Within r²SCAN+rVV10, Cl2 adsorbed on bare Cu(100) (coverage 0.99 per nm², reacted: split into 2 × Cl (on Cu), 1 Cl-Cl bond opened) is found to have a nonlocal dispersion term of the adsorption energy of -0.31 eV.
Within DFT (r2SCAN), cleavage on the (10-10) plane of TaN (space group P-62m) (ε-phase structure, cut between atomic planes 1.50 Å apart, with Ta and N outermost on one side and Ta on the other) (remark: r2SCAN probably overstates the clean faces' magnetism) is found to have a rigid separation energy (at a rigid opening of 0.15 Å) of 0.271 J/m², a rigid separation energy (at a rigid opening of 0.3 Å) of 0.916 J/m², a rigid separation energy (at a rigid opening of 0.45 Å) of 1.735 J/m², a rigid separation energy (at a rigid opening of 0.51 Å) of 2.080 J/m², a rigid separation energy (at a rigid opening of 0.6 Å) of 2.597 J/m² and a rigid separation energy (at a rigid opening of 0.8 Å) of 3.680 J/m².
Within DFT (r2SCAN), an O atom (bonded to 3 Ga; 3.61 Å from the defect) at interstitial H (charge -1; as a hydroxyl; nearest metals Ga at 2.4 Å, Ga at 2.5 Å, Ga at 2.8 Å, Ga at 3.0 Å and Ga at 3.2 Å) in amorphous Ga-Zn oxide (Ga:Zn = 5:1) (remark: such values missed their lab check; a learned potential made the glass; metals trap two of the electrons; includes a lasting rearrangement of the glass) is found to have a quadrupole coupling C_Q of ¹⁷O of 5.18 MHz and a field-gradient asymmetry η of 0.47.
Within r²SCAN ΔSCF on r²SCAN+rVV10 geometries, a Si atom (in Cl2Si; bonded to 2 Cl, and to Cl and Si of the surface) of reacted SiCl2 (turned into Cl3Si (with Cl from the slab, on Si)) on Si(100)-(2×1), with one Cl on each dimer atom (coverage 0.85 per nm²) (remark: its lab check passed, but had no case like this; other products may be lower) is found to have a core-level Si 2p3/2 binding energy (from the vacuum level of the adsorbate-free surface, calibrated to one measured line) of 107.69 eV, a core-level Si 2p3/2 binding-energy shift (relative to the substrate's own line) of 2.77 eV, an initial-state part of the Si 2p3/2 shift (relative to the substrate's own line) of 1.85 eV and a final-state (screening) part of the Si 2p3/2 shift (relative to the substrate's own line) of 0.92 eV.
An O atom (bonded to 3 Ga at 1.87 to 1.93 Å) in amorphous gallium-zinc oxide (1:5 Ga:Zn) (defect-free, quenched sample 7) was studied in LAK on r²SCAN geometries (remark: such values missed their lab check; a learned potential made the glass), where its quadrupole coupling C_Q of ¹⁷O equals 4.41 MHz.
Within DFT (r2SCAN), a hydrogen interstitial defect complexed with zirconium on the lanthanum site (H_i–Zr_La) in hexagonal La2O3 (charge -2, atom: O with 5 La at 2.47 to 2.80 Å, 3.4 Å from the defect) is found to have a Bader charge of O (ground state) of -1.43 e and a change in the Bader charge of O (from the perfect crystal) of 0.01 e.
Within HISS, Al on In's site near the interface of amorphous Al2O3 on amorphous In3GaZn2O8 (3.1 Å into the amorphous In3GaZn2O8 from interface 1, at a site bonded to 4 O, Fermi level at the VBM of amorphous In3GaZn2O8, against fcc Al and tetragonal In) (remark: one site in one model; includes a wider rearrangement of the stack; a hybrid's energy for a metal is a doubtful reference; not checked against measurements) is found to have a formation energy (charge 0) of -3.89 eV.
Within HSE06-D3(BJ)//r²SCAN+rVV10, the reaction O-H* + InMe2(dmp) → O-InMe2* + NMe2Pr (first ligand exchange; dmp = 3-dimethylaminopropyl) on hydroxylated In2O3 (bixbyite) (111), 3.4 bridging OH/nm^2 (1.78 nm² cell) (remark: not checked against measurements) is found to have a reaction energy (from the separated reactants to the separated products) of -0.79 eV, a reaction energy (from the separated reactants to the separated products, at the best site found) of -1.47 eV, a reaction energy (from the separated reactants to the adsorbed products, before desorption) of -1.60 eV and a desorption energy of the gaseous product of 0.81 eV.
Within r²SCAN+rVV10, zinc blende GaN with Ca on 25% of the cation sites and Ge on 25% of the cation sites (stress-free, one quasi-random Ga24Ca12Ge12N48 cell) (remark: not checked against measurements) is found to have a lattice constant a of 4.658 Å.
the reaction Hf(CH3O)(MeCp)2(CH3)* → Hf(CH3O)(MeCp)(CH3)* + (MeCp)* on Si-terminated HfSi(210) (axes b < c < a) was studied in rev-vdW-DF2 (remark: DFT didn't follow the whole path), where its Hf-C distance in the transition state (breaking bond) equals 3.22 Å, its magnitude of the transition state's imaginary frequency (rigid slab) equals 51 cm-1, its net Bader charge on the adsorbate in the transition state equals -0.47 e and its zero-point correction to the forward barrier equals -0.16 eV.
An In atom (bonded to 5 O; to 6 O without the defect; 2.27 Å from the defect) at an O vacancy (charge 0; the missing O was bonded to 2 In and 2 Zn; nearest metals Zn at 1.5 Å, Zn at 1.6 Å, In at 2.3 Å, In at 2.6 Å and Zn at 2.9 Å) in amorphous indium-zinc oxide (1:2 In:Zn) was studied in DFT (r2SCAN) (remark: not checked against measurements; a learned potential made the glass; with the core hole its sign may differ), where its initial-state In 1s binding-energy shift (relative to its element's mean in the defect-free film) equals 0.17 eV and its initial-state In 1s binding-energy shift (relative to the same atom without the defect) equals 0.42 eV.
amorphous indium tin oxide (In:Sn = 5:1 in atomic ratio) with interstitial hydrogen (mean over samples) was studied in DFT (r2SCAN) (remark: a learned potential made the glass; not checked against measurements; the RPA puts such levels lower in energy; some of its traps are shallow in r2SCAN, and may ionise in a larger cell), where its transition level below conduction band (+1/-1, between each charge's most stable site) equals -1.24 eV.